1. Ag4BiSb (F-43m): r²SCAN nearest neighbours (Ag–Ag) 2.82 Å, nearest neighbours (Ag–Bi) 3.31 Å, nearest neighbours (Ag–Sb) 3.31 Å